Simulation summary

## GeS$_2$ in non-crystalline form, reaction Ge-S + H2O → Ge-OH + H-S of one molecule with one Ge-S bond, at one 2.15 Å bond picked for a low transition state, with the attacked Ge bonded to 3 S, and the leaving S to 2 Ge at an angle of 105° to the bond, with the molecule beside it, before it reacts
r2SCAN+rVV10 results
remark: a learned potential made the glass
separation between the Ge under attack and the departing S: 2.19 Å
internuclear distance r between the attacked germanium and the oxygen of the attacking molecule: 1.94 Å
O(molecule)–H(transferred) distance: 0.99 Å
leaving S–transferred H separation: 3.43 Å